Calculated properties

r2SCAN + harmonic transition-state theory gives non-defect Si-O bond near the interface of a-SiO<sub>2</sub> covered by a-HfO<sub>2</sub> (1.3 Å into the amorphous SiO2 from interface 1, total charge 0, reaction: among the atoms of Si-O + NH3, a step that breaks Hf-O, Hf-O, Si-O, Si-N and N-H and forms Si-N and O-H) (remark: one path at one site in one model; a more direct path may be much lower; may include a change elsewhere in the stack; only H's modes are counted; no tunnelling; not checked against measurements) a kinetic isotope effect on the forward rate, hydrogen over deuterium (at 125 °C) of 3.6, a kinetic isotope effect on the forward rate, hydrogen over deuterium (at 400 °C) of 2.3, a kinetic isotope effect on the reverse rate, hydrogen over deuterium (at 125 °C) of 2.9 and a kinetic isotope effect on the reverse rate, hydrogen over deuterium (at 400 °C) of 2.1. DFT (r2SCAN) gives Cl on S's site next to Ta on W's site in 2H-WS2 (space group P63/mmc) (2H polytype, at the measured lattice, charge 0) (remark: such values missed their lab check, which had only other elements) an initial-state S 2p binding-energy shift from the perfect crystal (mean over 2 atoms 4.1 Å from the defect's centre) of 0.07 eV and an initial-state W 4f binding-energy shift from the perfect crystal (mean over 2 atoms 4.1 Å from the defect's centre) of -0.13 eV. DFT (r2SCAN) gives a Ga atom (bonded to 6 O; 3.74 Å from the defect) at an O vacancy holding one H (charge -1; as H on metal; the missing O was bonded to 1 In and 2 Ga; nearest metals Ga at 1.6 Å, Ga at 2.0 Å, In at 2.2 Å, Ga at 3.3 Å and Ga at 3.3 Å) in amorphous InGaO_x (In/Ga = 1/5) (remark: not checked against measurements; a learned potential made the glass; metals trap two of the electrons, and in HSE06 such forms are almost never as stable as charge +1; without the cell's charged background, about 0.2 eV higher per unit of positive charge; with the core hole its sign may differ) an initial-state Ga 1s binding-energy shift (relative to its element's mean in the defect-free film) of -0.22 eV and an initial-state Ga 1s binding-energy shift (relative to the same atom without the defect) of 0.05 eV. a mean-field microkinetic model on r2SCAN+rVV10//rev-vdW-DF2 (worse than guessing on published processes) predicts that thermal ALD of TaN on N-terminated ε-TaN(10-11) from Ta(CH3)3Cl2, then NH3, then H2 (doses: 10 Pa for 2 s then 100 Pa for 10 s then 100 Pa for 10 s, with 5 s purges) (remark: this model missed its lab check; the model lacks some of a nitride's states, so a lack of growth may be false; growth from the precursor alone may be false; the model has no sink for the precursor's carbon, so any that stays limits growth; no growth of TaN; that may be false, as this functional puts deposition too far uphill) has a net N growth per cycle (100 °C) of 0.033 atoms/nm², a net Ta growth per cycle (100 °C) of 0.00 atoms/nm², a net N growth per cycle (200 °C) of 0.035 atoms/nm² and a net Ta growth per cycle (200 °C) of 0.022 atoms/nm². r2SCAN+rVV10 on rescaled r2SCAN geometries predicts that a S interstitial defect in orthorhombic TiSi<sub>2</sub> (space group Fddd, no. 70) (S on the Si site with the host atom pushed off it, p(H<sub>2</sub>S) = p(H<sub>2</sub>) = 1 bar, assuming no compound formation) (remark: not checked against measurements; the lowest interstitial has a host atom off its site, which may take a high barrier to reach) has a log10 of the solubility in S atoms per host atom (800 °C) of -12.6. DFT (r2SCAN) gives a Ge vacancy near the Al<sub>2</sub>O<sub>3</sub>/Ge(001) interface (interface 1: upper (001) face of Ge next to Al<sub>2</sub>O<sub>3</sub>, distance into Ge: 3.3 Å, site coordination: 4 Ge) (remark: one site in one model; one charge is only metastable; not converged with the cell's size; the same calculation in HSE06 missed its lab check) a transition level above valence band of Ge (-2/-3) of 0.53 eV and a transition level above valence band of Ge (-3/-4) of 0.78 eV. B2GP-PLYP-D3(BJ)//ωB97X-D3(BJ) predicts that the gas-phase dissociative ionization e⁻ + La(iPr-fmd)3 → La(iPr-fmd)2⁺ + iPr-fmd + 2 e⁻ (iPr-fmd: N,N'-diisopropylformamidinato) (remark: not checked against measurements) has a thermochemical threshold energy at 0 K of 9.21 eV. r2SCAN+rVV10//rev-vdW-DF2 predicts that the reaction Rh(cyclo[CCH2CH2CHCHCH2CH2CH])(Cp)* → Rh(Cp)* + cyclo[CCH2CH2CHCHCH2CH2CH]* on Rh(100) (remark: the same calculation in rev-vdW-DF2 missed its lab check; an adsorbate's ring lies on the surface, and has nearly left its metal; the barrier may be too low, as DFT didn't follow the whole path; the barrier may be far too high, as the path may not begin at the reactant's lowest pose) has an activation barrier from the adsorbed reactant of 0.94 eV. HISS gives Bi on Sn's site in rutile SnO2 (space group P42/mnm) (net spin 0 μB at charge +1 and 1 μB at charge 0) (remark: from an extrapolated curve; such barriers missed their lab check, and real ones can be far lower) a classical capture barrier from the configuration-coordinate curves (electron capture at charge +1) of 0.00 eV, a Marcus capture barrier (electron capture at charge +1) of 0.00 eV and a Marcus capture barrier (hole capture at charge 0) of 0.82 eV. DFT (r2SCAN) predicts that Si substituting for C close to the interface between Al<sub>2</sub>O<sub>3</sub> and 4H-SiC(0001) (0.5 Å into 4H-SiC from interface 2, the C face (000-1) against Al<sub>2</sub>O<sub>3</sub>, site bonded to 1 O + 3 Si) (remark: one site in one model; not converged with the cell's size; the same calculation in HSE06 missed its lab check) has a transition level above valence band of 4H-SiC (+1/0) of 0.31 eV. RPBE on r2SCAN geometries gives Zr diffusing by the vacancy mechanism in trigonal Ta<sub>2</sub>N (space group P-31m, no. 162) (replacing tantalum, with a tantalum-site vacancy as its partner) (remark: not checked against measurements; activation energies built on it missed their lab check) a migration barrier (within the (001) plane) of 3.47 eV, a upper bound on the migration barrier (in all three dimensions) of 4.18 eV and a top of the highest hop in which the guest moves (above the lowest guest-vacancy pair) of 2.98 eV. HSE06 ΔSCF on r2SCAN+rVV10 geometries gives an I atom (bonded to Ti of the surface) of reacted SiH2I2 (split into FH2ISi (with F from the slab, with no bond to the surface) and I (on Ti)) on fluorinated anatase TiO<sub>2</sub>(101) slab with F densities of 5.2 nm⁻² (terminal) and 5.2 nm⁻² (bridging) (adsorbate coverage of 0.86 per nm²) (remark: its lab check passed, but had no case like this; other products may be lower) a core-level I 3d5/2 binding energy (from the vacuum level of the adsorbate-free surface, calibrated to one measured line) of 625.77 eV.